MoP$_4$TaW$_2$ [P-6m2], (11-20) face, slab thickness = 4.8 Å | GGA-PBEsol | specific surface energy 2.50 J m-2